Computed values

At the HSE06+D3 level, ScGaS$_3$ (scandium gallium sulfide) in Cmc2$_1$ shows a formation energy from the elements of -1.50 eV/atom. At the a photodiode's simulation (drift-diffusion from r2SCAN and HSE06, with an input set by hand) level, samarium pyrosilicate (Sm$_2$Si$_2$O$_7$) in P2$_1$/c (wavelength: 193, thickness: 2000, diameter: 50, bias: 3, gap: HSE06, bands: semilocal, electron mobility: 19) (remark: with an input set by hand; for evenly absorbed light, since the calculation absorbs none) shows a bandwidth (BW) as a photodiode of 0.22 GHz and a saturation photocurrent density of 73.9 A/cm².